Computed values

Task: estimate the DFT-HSE06 result for a (11$\bar{2}$0)-oriented surface of ZnCd$_3$S$_3$Te [P3m1, no. 156] (d$_{slab}$ = 10.3 Å).
Answer: conduction band minimum below the vacuum level 3.76 eV

Task: estimate the PET-MAD-S 1.6 (machine-learned potential) result for an Al substitutional on Zn (site 2 of 2) in ZnMgO$_2$ [C222, no. 21] (substitution level 1/12).
Answer: substitution energy E$_{sub}$ -3.69 eV

Q: What does DFT-r2SCAN give for a Si substitutional on Sb (site 3 of 3) in AlGa$_6$As$_4$Sb$_3$ [Cm, no. 8] (substitution level 1/9)?
A: The substitution energy E$_{sub}$ is 0.66 eV.

Task: estimate the r²SCAN+D4 result for a neutral Te-on-Se antisite in Cd$_3$Se$_2$Te [I$\bar{4}$m2, no. 119] (supercell size: 30 atoms, reference: pure elements).
Answer: defect formation energy 0.43 eV

Q: What does PET-OMAD-S (machine-learned potential) give for La$_3$Cs$_3$TeS$_5$ [Cm, no. 8]?
A: The formation energy is -1.72 eV/atom.

Task: estimate the DFT-PBEsol result for a (110)-oriented surface of In$_4$Rh$_5$Zr [P4/mmm, no. 123] (d$_{slab}$ = 9.2 Å).
Answer: density of states N(E) averaged over approximately E$_F$ ± 0.2 eV 0.448 states/eV per atom

Task: estimate the DFT (LDA) result for a neutral Ga monovacancy (site 2 of 3) in Ga$_3$InPAs$_3$ [R3m, no. 160] (supercell size: 32 atoms, reference: pure elements) (remark: doubtful: it includes the strain energy of another functional's geometry).
Answer: defect formation energy 3.64 eV

Task: estimate the DFT (LDA) result for P substituting for Zn in ZnGeO3 [Pnma] (25% P).
Answer: total magnetization of the cell 0.915 μB and maximum local spin moment 0.402 μB

Q: What does DFT-HSE06 give for ReNi4 [I4/m]?
A: The volume is 11.1 Å3/atom.

Q: What does DFT-r2SCAN give for Ga2Te5 [I4/m]?
A: The a is 8.150 Å and the c-axis length is 6.919 Å.
Experimentally, Ga2Te5 (I4/m) has a = 7.913, c = 6.848 Å (tetragonal).

Q: What does HISS give for a (010)-oriented surface of Ga$_5$NPAs$_3$ [Imm2, no. 44] (d$_{slab}$ = 7.6 Å)?
A: The ionization potential is 5.45 eV.

Q: What does DFT-r2SCAN give for an In substitutional on Si (site 2 of 2) in YSi$_3$ [I4/mmm, no. 139] (substitution level 1/24)?
A: The density of states N(E) averaged over approximately E$_F$ ± 0.4 eV is 0.341 states/eV per atom.

Task: estimate the DFT (LDA) result for AlInTe$_3$ [R3m, no. 160].
Answer: density of states N(E) averaged over approximately E$_F$ ± 0.2 eV 0.338 states/eV per atom

Task: estimate the r²SCAN+D3(BJ) result for a (110)-oriented surface of Sc$_3$CP [Cmcm, no. 63] (d$_{slab}$ = 10.0 Å).
Answer: density of states N(E) averaged over approximately E$_F$ ± 0.2 eV 0.784 states/eV per atom

Q: What does DFT-PBEsol give for a Cu substitutional on Zn in Zn$_2$RuSc$_2$ [I4/mmm, no. 139] (substitution level 1/10)?
A: The density of states N(E) averaged over approximately E$_F$ ± 0.4 eV is 0.354 states/eV per atom.

Q: What does DFT-PBEsol give for a neutral Cu interstitial in Ga2Al4N3P3 [P3m1] (48-atom cell)?
A: The calculated E$_{LUMO}$ − E$_{HOMO}$ is 0.000 eV.